When [YCl(H2O)7]²⁺ + Cl⁻ = [YCl2(H2O)6]⁺ + H2O in aqueous solution is calculated with r2SCAN-D4/SMD//B3LYP-D4 with no outer waters (remark: the same calculation in ωB97M-V/SMD missed its lab check; the method's mean absolute error on like measurements is 8.8 log units), the log10 of the binding constant at 25 °C is 5.6. We ran HSE06 on r2SCAN geometries on an In atom (neighbours O at 2.08, 2.09, 2.11, 2.12 and 2.25 Å; nearest metal Ga at 3.12 Å; 4.31 Å from the defect) at an O vacancy (charge +1; the missing O was bonded to 1 In, 2 Ga and 1 Zn; nearest metals In at 1.8 Å, Ga at 2.1 Å, Zn at 2.1 Å, Ga at 2.2 Å and In at 3.8 Å) in amorphous In-Ga-Zn-O (In:Ga:Zn = 3:1:2) (remark: a learned potential made the glass; it may ionize in a larger cell; this form is never the stable one in HSE06) and found that its net s spin on the atom (in its PAW sphere) is 0.004 electrons, its net p spin on the atom (in its PAW sphere) is 0.001 electrons and its net d spin on the atom (in its PAW sphere) is 0.000 electrons. We ran DLPNO-CCSD(T)/CBS//B3LYP-D4 plus ωB97M-V/SMD solvation on the aqueous cleavage of the Si-N bond of Si(NHSiH3)2(NH2)-NH2 (a cluster model of silicon nitride) by F⁻ (3 further explicit waters, etchant at 1 mol/L, associative path) (remark: this method missed its lab check; in ωB97M-V/SMD it lies below a neighboring minimum, so is no barrier from that side) and found that its Gibbs energy of the second transition state relative to the separated reactants (H transfer, 25 °C) is 47.5 kJ/mol. We ran ωB97M-V//ωB97X-D3(BJ) on the gas-phase reaction MgH2⁻ → MgH + H⁻ (remark: not checked against measurements; the ion is at best metastable) and found that its dissociation energy at 0 K is 2.27 eV. When a regular Si-O bond near the interface of HfO2/SiO2 on Si0.75Ge0.25(001) strained to Si (0.5 Å into the amorphous SiO2 from interface 1, the upper (001) face of Si0.75Ge0.25 against SiO2, total charge 0, reaction: Si-O + HF → Si-F + H-O) is calculated with DFT-r2SCAN (remark: one path at one site in one model; not checked against measurements), the forward barrier is 0.96 eV, the reverse barrier is 0.79 eV and the reaction energy (final less initial state) is 0.18 eV. We ran DFT-PBEsol on the RuAl(110)/S/RuAl(110) sandwich (CsCl-type RuAl, 7.9 S atoms per nm²) (listed from the bottom up, close-packed rows parallel) (remark: the same calculation in r2SCAN missed its lab check; an idealized interface; the parted faces rebuild) and found that its work of separation (at the weakest cut) is 1.94 J/m². We ran harmonic transition-state theory on RPBE//rev-vdW-DF2 on the reaction OCH(O)NCHO* → NCHO* + HCOO* on Cu(111) and found that its log10 of the forward rate constant in s⁻¹ (200 °C) is 9.6, its log10 of the forward rate constant in s⁻¹ (300 °C) is 10.3, its log10 of the forward rate constant in s⁻¹ (400 °C) is 10.8 and its log10 of the backward rate constant in s⁻¹ (300 °C, per site at unit coverages) is 2.1. When Al–Cl bond cleavage in Al(CH3CH(CH2)CH3)3Cl* to give Al(CH3CH(CH2)CH3)3* and Cl* on the Al-terminated (110) surface of Al3Ta is calculated with rev-vdW-DF2 (remark: this method missed its lab check), the activation barrier from the adsorbed reactant is 0.48 eV. When the reaction HfCp(NMe2)3 → Hf(C5H5)(NMe2)2* + NMe2* (HfCp(NMe2)3 = (cyclopentadienyl)tris(dimethylamido)hafnium) at a full inhibitor layer of butanal (bound by butanal → C4H7O* + ½ H2; 3.8 per nm²) on bare Ru(0001) surface (1.57 nm² cell) is calculated with r2SCAN+rVV10 (remark: an unconfirmed saddle), the Bader charge of the reacting Ru atom at the transition state is 0.23 e, the Bader charge of the reacting Hf atom at the transition state is 2.25 e and the Bader charge of the reacting N atom at the transition state is -1.06 e. When the Cl-loss channel forming BCl⁻ in DEA to gaseous BCl2 is calculated with CCSD(T)//ωB97X-D3(BJ) (remark: not checked against measurements), the thermochemical threshold energy at 0 K is 3.42 eV. When an isolated system of one neutral potassium atom and one neutral lead atom (lowest electronic state found, head-on collision, by centre-of-mass energy) is calculated with scalar-relativistic PBE0 (remark: not checked against measurements; lacks spin-orbit coupling, which matters here), the distance of closest approach (at 1 eV) is 2.353 Å, the distance of closest approach (at 3 eV) is 2.154 Å, the distance of closest approach (at 10 eV) is 1.816 Å, the distance of closest approach (at 30 eV) is 1.500 Å and the distance of closest approach (at 100 eV) is 1.166 Å. When an isolated system of one neutral nickel atom and one neutral tellurium atom (lowest electronic state found, head-on collision, by centre-of-mass energy) is calculated with scalar-relativistic Hartree-Fock (remark: not checked against measurements), the distance of closest approach (at 1000 eV) is 0.627 Å and the distance of closest approach (at 3000 eV) is 0.4518 Å. When an O atom (bonded to 1 In, 1 Ga and 2 Zn; 2.92 Å from the defect) at an O vacancy holding one H (charge +1; as H on metal; the missing O was bonded to 2 Ga and 2 Zn; nearest metals Zn at 1.7 Å, Ga at 1.7 Å, Ga at 2.3 Å, Zn at 2.6 Å and Zn at 3.6 Å) in amorphous InGaZnO4 is calculated with LAK on r2SCAN geometries (remark: such values missed their lab check; a learned potential made the glass), the quadrupole coupling C_Q of ¹⁷O is 3.11 MHz. When a C atom (bonded to O and Co, and to O of the surface) of intact adsorbed CoCp(CO)2 on Ir(111), with a quarter layer of O in fcc hollows (2×2) (coverage 0.98 per nm²) is calculated with PBEsol ΔSCF on r2SCAN+rVV10 geometries (remark: its lab check passed, but had no case like this; partly dissociated, with a bond stretched by over 18%; at best metastable, as a reacted form is lower; a bond of the surface opens), the core-level C 1s binding energy (from the Fermi level, calibrated to one measured line) is 286.34 eV. When the H interstitial complexed with substitutional N in cubic diamond (C) (charge +1, spin 1/2, about C3v symmetry, nucleus: C with 4 C at 1.52 to 1.54 Å, 3.66 Å from the atom with the most spin, mean of 3 alike) is calculated with DFT-HSE06, the principal ¹³C hyperfine value (smallest in size) is 7.49 MHz, the principal ¹³C hyperfine value (middle in size) is 7.66 MHz, the principal ¹³C hyperfine value (largest in size) is 12.2 MHz and the core-polarization part of the isotropic ¹³C hyperfine coupling is -1.16 MHz. We ran ωB97M-V//PBE0-D3(BJ) on the gas-phase reaction BCl(OH)2 → B(OH)2 + Cl (remark: not checked against measurements) and found that its bond dissociation enthalpy at 298 K is 516.4 kJ/mol, its Gibbs energy of reaction at 298 K and 1 bar is 476 kJ/mol, its Gibbs energy of reaction at 500 K and 1 bar is 448 kJ/mol and its Gibbs energy of reaction at 700 K and 1 bar is 420 kJ/mol.